Calculated properties

Formula	System	Functional	Remark	2D density of Mg(film)···Mo(electrode) close contacts [per nm²]	Length of the shortest contact between magnesium in the film and molybdenum in the electrode [Å]	Mean interfacial bond length between film Mg and electrode Mo [Å]
a shorted capacitor of wurtzite Zn0.67Mg0.33O (0001) between Mo(110) electrodes	8 cation planes thick, ordered alloy with zigzag chains of the rarer cation, bcc Mo strained to fit the film, single domain, at the interface that the polarization points toward	r²SCAN+rVV10	not checked against measurements; the electrode is strained by up to 5.3%; an interface reacted; the film reconstructed here	6.1	2.85	3.10